DFT results

compound, method, second-order elastic constant C44 [GPa]
tetragonal lanthanum dicarbide, PET-OMat-S (machine-learned potential), 7.89